| Compound | System | Functional | Remark | Core-level In 3d5/2 binding-energy shift (relative to the substrate's own line) [eV] | Initial-state part of the In 3d5/2 shift (relative to the substrate's own line) [eV] | Final-state (screening) part of the In 3d5/2 shift (relative to the substrate's own line) [eV] |
|---|---|---|---|---|---|---|
| bare InP(110) | surface In atom (bonded to 3 P, and to Cl of the adsorbate; 0.3 Å below the adsorbate-free surface's top heavy atom) beside reacted SiCl4 (split into Cl3Si (on P) and Cl (on In)), coverage 0.68 per nm² | r²SCAN ΔSCF on r²SCAN+rVV10 geometries | its lab check passed, but had no case like this; other products may be lower | 0.08 | -0.22 | 0.30 |